Calculated properties

[DFT (LDA)] rhombohedral MgSnN2 (R3m) (remark: without LO-TO splitting): top zone-centre optical mode = 678 cm^-1